Computed values

Within RPBE, HfZrO4 in Pc (remark: doubtful: it includes the strain energy of another functional's geometry) is found to have a mixing enthalpy with respect to Pca21 HfO2 and Pca21 ZrO2 of -0.021 meV per atom.